1. O vacancy in an W(110)-electrode stack of amorphous SiO2 holding 1.8 more O per nm², N = 8.8×10¹³ cm⁻², a-SiO2 site coordinated to 2 Si, 8.0 Å from the electrode's outermost plane at interface 2: LAK (remark: one site in one model; includes a wider rearrangement of the stack; not checked against measurements) formation energy at the electrode's Fermi level (against O2 molecules) 5.80 eV, scavenging energy to move this site's O into the electrode (negative if favourable) (between the electrode's inner atoms) 6.51 eV, energy to move this site's O to the nearer interface (negative if favourable) 1.75 eV
2. Cl on O's site in a stack of amorphous HfO2 between W(110) electrodes with 6.2 more O per nm², N = 8.8×10¹³ cm⁻², 1.6 Å from the electrode's outermost plane at interface 1, site with 1 Hf and 2 W bonds: DFT (PBEsol) (remark: one site in one model; includes a wider rearrangement of the stack; not checked against measurements) formation energy at the electrode's Fermi level (against Cl2 molecules and O2 molecules) 4.29 eV
3. Al_N in the TiN(001)/a-Al2O3/TiN(001) stack, N = 8.6×10¹³ cm⁻², 1.8 Å from the electrode's outermost plane at interface 1, site with 1 Al and 5 Ti bonds: LAK (remark: one site in one model; the defect moves or rebonds away from this site; includes a wider rearrangement of the stack; not checked against measurements) formation energy at the electrode's Fermi level (against fcc Al and N2 molecules) 6.40 eV
4. F on O's site in a stack of amorphous SiO2 between Ru(0001) electrodes with 1.1 more O per nm², N = 10.5×10¹³ cm⁻², a-SiO2 site coordinated to 2 Si, 7.2 Å from the electrode's outermost plane at interface 1: HSE06 hybrid DFT (remark: one site in one model; includes a false magnetism of the electrode; far spins add noise; not checked against measurements) formation energy at the electrode's Fermi level (against F2 molecules and O2 molecules) 1.92 eV
5. O vacancy in TiN(001)/a-ZrO2/TiN(001), N = 8.6×10¹³ cm⁻², 2.3 Å from the electrode's outermost plane at interface 2, site with 1 Ti and 3 Zr bonds: r2SCAN meta-GGA (remark: one site in one model; the defect moves or rebonds away from this site; includes a wider rearrangement of the stack; not checked against measurements) formation energy at the electrode's Fermi level (against O2 molecules) 5.52 eV, scavenging energy to move this site's O into the electrode (negative if favourable) (between the electrode's inner atoms) 7.14 eV, scavenging energy to move this site's O into the electrode (negative if favourable) (in a vacancy of N that the electrode already has) 0.90 eV, energy to move this site's O to the nearer interface (negative if favourable) 0.75 eV
6. F_N substitution in the TiN(001)/amorphous HfO2/TiN(001) sandwich containing 5.2 extra O per nm², topmost electrode plane facing the oxide at interface 1, 1 Hf + 5 Ti ligands, Ns = 8.6×10¹³ cm⁻²: HSE06 hybrid DFT (remark: one site in one model; includes another atom's leaving its site; includes a wider rearrangement of the stack; not checked against measurements) formation energy at the electrode's Fermi level (against F2 molecules and N2 molecules) -2.94 eV
7. F_O point defect in a-ZrO2 sandwiched by Pt(111) contacts, N = 9.9×10¹³ cm⁻², 2.4 Å from the electrode's outermost plane at interface 1, site with 1 Pt and 3 Zr bonds: LAK (remark: one site in one model; includes a wider rearrangement of the stack; run without spin; not checked against measurements) formation energy at the electrode's Fermi level (against F2 molecules and O2 molecules) -1.19 eV
8. C vacancy in a stack of amorphous HfO2 between Ti3AlC(001) electrodes, N = 7.2×10¹³ cm⁻², inside the electrode at 2.0 Å from interface 1, first shell of 6 Ti: DFT (PBEsol) (remark: one site in one model; not checked against measurements) formation energy at the electrode's Fermi level (against graphite) 2.57 eV
9. N_O point defect in a-Al2O3 sandwiched by Mo(110) contacts, N = 8.9×10¹³ cm⁻², 1.1 Å from the electrode's outermost plane at interface 1, site with 1 Al and 3 Mo bonds: LAK (remark: one site in one model; not checked against measurements) formation energy at the electrode's Fermi level (against N2 molecules and O2 molecules) 2.65 eV
10. extra O atom at an interstitial site in a stack of monoclinic HfO2(001) between TaC(001) electrodes, in monoclinic HfO2, 7.9 Å from the outermost electrode plane at interface 1, 7.5×10¹³ cm⁻²: LAK (remark: one site in one model; the defect moves or rebonds away from this site; includes a wider rearrangement of the stack; a lone defect's would differ; only one void was searched; not checked against measurements) formation energy at the electrode's Fermi level (against O2 molecules) -4.82 eV
11. N vacancy in TiN(001)/a-Ta2O5/TiN(001), N = 8.6×10¹³ cm⁻², inside the electrode at 4.2 Å from interface 1, first shell of 6 Ti: HSE06 hybrid DFT (remark: one site in one model; not checked against measurements) formation energy at the electrode's Fermi level (against N2 molecules) 2.57 eV
12. vacancy on an O site in a stack of m-HfO2(001) with TaN(001) electrodes on both sides, N = 7.5×10¹³ cm⁻², 2.0 Å from the electrode's outermost plane at interface 1, site with 2 Hf and 1 Ta bonds: DFT (PBEsol) (remark: one site in one model; the defect moves or rebonds away from this site; not checked against measurements) formation energy at the electrode's Fermi level (against O2 molecules) 4.90 eV, scavenging energy to move this site's O into the electrode (negative if favourable) (between the electrode's inner atoms) 2.80 eV, scavenging energy to move this site's O into the electrode (negative if favourable) (in a vacancy of N that the electrode already has) 2.17 eV, energy to move this site's O to the nearer interface (negative if favourable) -1.19 eV
13. O vacancy in a stack of orthorhombic Hf0.5Zr0.5O2 between W(001) electrodes, orthorhombic Hf0.5Zr0.5O2 side of interface 2, 4.0 Å from the outer electrode plane, site with 1 Hf and 2 Zr nearest neighbors, sheet density 7.5×10¹³ cm⁻²: r2SCAN meta-GGA (remark: one site in one model; not checked against measurements) formation energy at the electrode's Fermi level (against O2 molecules) 6.18 eV, scavenging energy to move this site's O into the electrode (negative if favourable) (between the electrode's inner atoms) 5.79 eV, energy to move this site's O to the nearer interface (negative if favourable) 1.19 eV
14. O vacancy in Mo(110)/m-HfO2(010)/Mo(110) with Δn_O = +5.6 nm⁻², 3-fold Hf-coordinated site in m-HfO2, 7.3 Å from the electrode's outermost plane at interface 2, 9.4×10¹³ cm⁻²: HSE06 hybrid DFT (remark: one site in one model; not checked against measurements) formation energy at the electrode's Fermi level (against O2 molecules) 6.55 eV, scavenging energy to move this site's O into the electrode (negative if favourable) (between the electrode's inner atoms) 6.04 eV, energy to move this site's O to the nearer interface (negative if favourable) 2.79 eV
15. an O vacancy in a stack of amorphous Al2O3 between Ru(0001) electrodes, 2.1 Å from the electrode's outer plane at interface 1, at a site bonded to 2 Al + 1 Ru, 10.5×10¹³ per cm²: r2SCAN meta-GGA (remark: one site in one model; not checked against measurements) formation energy at the electrode's Fermi level (against O2 molecules) 3.92 eV, scavenging energy to move this site's O into the electrode (negative if favourable) (between the electrode's inner atoms) 4.85 eV, energy to move this site's O to the nearer interface (negative if favourable) 0.80 eV
16. interstitial O in a stack of amorphous Al2O3 between TaN(001) electrodes, 1.8 Å from the electrode's outer plane at interface 2, 8.0×10¹³ per cm²: HSE06 hybrid DFT (remark: one site in one model; not checked against measurements) formation energy at the electrode's Fermi level (against O2 molecules) -5.32 eV